Formula; Space group; System; experiment; Method; Remark; Result
orthorhombic In4S4TeSe; Imm2, #44; -; -; AK13; -; CBM effective mass 0.62 mₑ
β′-MoO3; -; -2% biaxial strain parallel to (001); unstrained MoO3 (Pnma): highest zone-centre phonon 1000 cm⁻¹ (298 K, b_u Mo-O1 stretch, infrared spectroscopy); PBEsol; without LO-TO splitting; highest-frequency Γ mode without LO–TO splitting 1016 cm-1
La2AgGa3; Cm; -; -; HSE06; -; density of states within about 0.2 eV of the Fermi energy 0.369 states/eV per atom
monoclinic Rb2PbCd2S4; C2/m, #12; -; -; PBEsol; -; V/N 27.6 A^3/atom
trigonal Ti3Zn2Ga; P-3m1, #164; in the unit cell of Sc3Zn2Ga; -; PBEsol; -; (ρλ)_c 16.35 10⁻¹⁶ Ω m²
tetragonal BaAgZnGa2; I-4m2, #119; -; -; PBEsol; -; bulk modulus K 57 GPa
Pb2SiGeC2; P3m1; -; -; PBEsol; -; bulk modulus K 61 GPa
monoclinic Cd5ZnS4Se2; Cm, #8; -; -; r2SCAN; -; CBM effective mass 0.14 mₑ
tetragonal Mo2Ge; I4/mcm, #140; -; -; HSE06; -; calculated band gap 0.00 eV
BiMoN3; Cmcm; -2% biaxial strain in the (001) plane; -; HSE06; -; calculated band gap 0.95 eV
BaBi2Te4; R-3m; -; -; vdW-DF3-opt1; -; directionally averaged hole effective mass (harmonic mean) 0.224 mₑ
Nb3Ge5As; C2; -; -; LDA; -; ΔH_f -0.44 eV per atom
monoclinic CsK3Au2P2; Pm, #6; -; -; PBEsol; -; calculated band gap 0.81 eV
hexagonal RhZn2Al6; P-62m, #189; -; -; HSE06; -; calculated band gap 0.00 eV
trigonal MgCdZnO3; P3m1, #156; at p = 10 GPa; -; PBEsol+D3; -; calculated smallest direct gap 0.575 eV
FrCs3Br4; Cmmm; -2.25% biaxial strain in the (010) plane, other dimensions held; -; DD-RSH-CAM; -; calculated band gap 7.44 eV
Al3PSb2; Imm2; +4.5% biaxial strain in the (001) plane; -; PBEsol+D3; -; "E_strained − E_unstrained 26.93 meV per atom; direction-averaged in-plane stress σ_ip (positive for tension) 3.516 GPa"
rhombohedral In4AlAs4Sb; R3m, #160; -; -; r2SCAN; without LO-TO splitting; highest-frequency Γ mode without LO–TO splitting 356 cm-1
hexagonal Ti2MoC2Si; P6_3mc, #186; -; -; PBEsol; -; bulk modulus K 225 GPa
orthorhombic Mg3WAs3; Cmcm, #63; -; -; LDA; -; V/N 19.1 A^3/atom
monoclinic Y3LuB4; Cm, #8; -0.8% biaxial strain parallel to (001); -; MS-B86bl; -; V/N 17.8 A^3/atom
AgGaSe2; Pmn21; -; -; HSE06; -; density of states within about 0.2 eV of the Fermi energy 0.016 states/eV per atom
rhombohedral Rh2PtCoAl4; R-3m, #166; -; -; PBEsol; -; lowest zone-center optical phonon frequency (negative if imaginary) 122.7 cm-1
cubic Nb6PtAg; Pm-3, #200; -; -; mBEEF; -; calculated band gap 0.00 eV